## gas-phase dissociation SiMe2F(NHSiMe3)⁺ → SiMeF(NHSiMe3) + CH3⁺
ωB97M-V//ωB97X-D3(BJ) results
remark: not checked against measurements
dissociation energy at 0 K: 5.30 eV